CN₂Nb₂Ta (Immm, No. 71) was studied in DFT (PBEsol), where its mean density of states in a window of roughly ±0.2 eV centred on E_F equals 0.437 states/eV per atom.
Co₆TaW (P-6m2, No. 187) (under biaxial strain of -0.75% in the (11-20) plane) was studied in AM05, where its mean density of states in a window of roughly ±0.2 eV centred on E_F equals 0.961 states/eV per atom.
CoRu₇ (P4/mmm, No. 123) (under uniaxial strain of -0.8% in the [001] direction) was studied in DFT (PBEsol), where its mean density of states in a window of roughly ±0.2 eV centred on E_F equals 1.126 states/eV per atom, its E_strained − E_unstrained equals 1.097 meV per atom and its uniaxial stress σ (positive in tension) equals -3.102 GPa.
TiMo3N2 (Imm2) was studied in optB88-vdW, where its mean density of states in a window of roughly ±0.2 eV centred on E_F equals 0.378 states/eV per atom.
Within DFT (PBE), MnFeTe2 (P-3m1) (remark: doubtful) is found to have a mean density of states in a window of roughly ±0.2 eV centred on E_F of 0.467 states/eV per atom and a DOS spin polarization near E_F of 39.61 %.
CGeSn₂ (P-4m2, No. 115) (at 4 GPa) was studied in PBE+D3(BJ)+SOC, where its mean density of states in a window of roughly ±0.2 eV centred on E_F equals 0.155 states/eV per atom and its ⟨v_F⟩ equals 3.739 10⁵ m/s.
Within DFT (r2SCAN), C₂N₂Ti₃V (R3m, No. 160) (under biaxial strain of -4.5% in the (0001) plane) is found to have a mean density of states in a window of roughly ±0.2 eV centred on E_F of 0.388 states/eV per atom, an E_strained − E_unstrained of 81.28 meV per atom and an avg. in-plane stress (+ = tension) of -31.64 GPa.
Within DFT (PBE), CCrTaV (P-3m1, No. 164) is found to have a mean density of states in a window of roughly ±0.2 eV centred on E_F of 0.727 states/eV per atom.
C₄GeSn₅ (R3m, No. 160) (at 5 GPa) was studied in DFT (LDA), where its mean density of states in a window of roughly ±0.2 eV centred on E_F equals 0.129 states/eV per atom.
Within DFT (PBE), Al₄Cu₂NiPt (Pmmm, No. 47) (under biaxial strain of -2% in the (001) plane) is found to have a mean density of states in a window of roughly ±0.2 eV centred on E_F of 0.256 states/eV per atom, an E_strained − E_unstrained of 5.191 meV per atom and an avg. in-plane stress (+ = tension) of -2.604 GPa.
Within WC, Al₆TiW (C2/m, No. 12) (under uniaxial strain of -1.5% in the [010] direction) is found to have a mean density of states in a window of roughly ±0.2 eV centred on E_F of 0.216 states/eV per atom.
Ge₂SrZn₂ (I4/mmm, No. 139) (at 1 GPa) was studied in DFT (r2SCAN), where its mean density of states in a window of roughly ±0.2 eV centred on E_F equals 0.175 states/eV per atom.
GePd₂Pt₂Si₃ (Pm, No. 6) (at 5 GPa) was studied in SCAN, where its mean density of states in a window of roughly ±0.2 eV centred on E_F equals 0.233 states/eV per atom.
Rb3Bi2 (C2/c) was studied in r2SCAN+rVV10, where its mean density of states in a window of roughly ±0.2 eV centred on E_F equals 0.934 states/eV per atom.
Within PW91, Au₂Cu₂In₃Sn (Pmm2, No. 25) is found to have a mean density of states in a window of roughly ±0.2 eV centred on E_F of 0.332 states/eV per atom.
Within r2SCAN+rVV10, Cu₄Se₃Tl (P4/mmm, No. 123) is found to have a mean density of states in a window of roughly ±0.2 eV centred on E_F of 0.369 states/eV per atom.